diamond cubic Si in Fd-3m, interstitial Sc, charge +1, spin 1, about C3v symmetry, nucleus: Si with 4 Si at 2.35 to 2.48 Å and 1 Sc at 2.77 Å, 2.77 Å from the atom with the most spin, mean of 3 alike by HSE06 (remark: the ground state is unsure) -> local spin population from Voronoi analysis 0.072 electrons, s-orbital spin population in the atom's PAW sphere -0.001 electrons, p-orbital spin population in the atom's PAW sphere 0.009 electrons, d contribution to the site's PAW-sphere spin magnetisation 0.004 electrons